| Compound | Space group | System | Theory | Remark | Result | expt. |
|---|---|---|---|---|---|---|
| BiSb₃Se₃Te₃ | Cm | atomically thin sheet, 2 layers | RPBE+D3 | doubtful | conduction band minimum below the vacuum level 4.20 eV | - |
| In2Al2P3As | Cm | - | DFT-PBE | - | theoretical bandgap energy 0.69 eV | - |
| Pb₂AlGa₃O₈ | P1 | - | DFT-PBEsol | - | mass density 6.224 g/cc; average nearest-neighbor distance 1.879 Å; lattice constant a 5.213 Å; b-axis lattice constant 5.341 Å; unit cell dimension c 8.541 Å; mean bond length at the Ga site for 4-fold coordination 1.846 Å | - |
| Hg₂As₃I | C2/c | - | MS2 | doubtful | mh* (harmonic average over directions) 0.721 m_e | - |
| ZrRuN2 | R-3m | (11-20) surface, 6.6 Å film | DFT-PBEsol | - | WF 4.05 eV | - |
| CoNi2 | P-3m1 | (0001) surface, 6.0 Å film | DFT-r2SCAN | - | net spin moment 1.09 Bohr magnetons per atom | - |
| stishovite (SiO2) | P42/mnm | neutral Si vacancy, 48-atom cell | PBE+D3 | doubtful: the moment doesn't fit the electron count, so bands are partly filled on this k-mesh | cell spin magnetic moment 3.323 Bohr magnetons; largest local spin magnetic moment μ_spin 0.458 Bohr magnetons | - |
| wurtzite CdS | P63mc | (11-20) surface, 8.3 Å film | PBE+D3 | - | theoretical lowest direct bandgap 1.975 eV | bulk CdS (P63mc): band gap = 2.4 eV (bulk) |
| gallium antimonide(100) | I4̄m2 | 16.3 Å film | DFT-PBEsol | - | average nearest-neighbor distance 2.798 Å; z_max − z_min of the slab's atomic positions 14.06 Å; shortest interatomic contact 2.783 Å | - |
| SrAl₄(100) | I4/mmm | 4.5 Å film | RPBE | doubtful: it includes the strain energy of another functional's geometry | surface energy γ 0.76 J/m^2 | - |
| InAlSbBi(112̄0) | R3m | 9.2 Å film | PBE+rVV10L | doubtful: it includes the strain energy of another functional's geometry | surface energy γ 0.47 J/m^2 | - |
| TaMoS₂Se₂ | P6̄m2 | Fe_Mo center, under -3% of biaxial strain in the (0001) plane (on the ordered crystal's own axes), 1 in 4 | DFT (LDA) | - | density of states within about 0.4 eV of the Fermi energy 0.605 states/eV per atom; spin polarisation in the vicinity of the Fermi level 11.82 %; cell spin magnetic moment 1.501 Bohr magnetons; largest local spin magnetic moment μ_spin 1.392 Bohr magnetons | - |